First-principles data

r2SCAN meta-GGA run on α-HgS, -3% biaxial strain in the (0001) plane finished: hole effective mass mh* harmonically averaged over directions = 1.398 mₑ
r2SCAN meta-GGA run on ordered W0.25Mo0.75O3, two-dimensional structure, +1% biaxial strain in its plane finished: hole effective mass mh* harmonically averaged over directions = 1.202 mₑ, strain energy per atom = 0.222 meV/atom, avg. in-plane σ2D (tension > 0) = 1.652 N/m
GLLB-SC run on ScGe2SbTe5 (P3m1) finished: hole effective mass mh* harmonically averaged over directions = 0.125 mₑ
DFT (PBEsol) run on In3AlP3As (Aem2), -1% uniaxial strain along [010] finished: hole effective mass mh* harmonically averaged over directions = 0.163 mₑ, strain energy per atom = 0.803 meV/atom, uniaxial tensile stress (negative in compression) = -0.938 GPa